Computed values

HSE06@PBE run on Cd2HgSTe2 in Imm2, (010) surface, 6.7 Å film finished: computed smallest valence-to-conduction band gap at the same k-point = 1.466 eV